Simulation summary

| Crystal | Space group | Functional | Formation energy per atom [eV per atom] |
|---|---|---|---|
| Nb3P2 | P4/mbm | r²SCAN | -0.84 |
| orthorhombic Zn2Hg4MgSe7 | Imm2, orthorhombic | SG4 | -0.43 |